Calculated properties

With r²SCAN+rVV10, against HSE06's band edges, we obtain for Fe<sub>i</sub> in AgCuInGaTe<sub>4</sub> in I-4 an E<sub>C</sub> − E<sub>D</sub> of 0.13 eV and a distance of the deepest charge transition level from the closer band edge of 0.13 eV.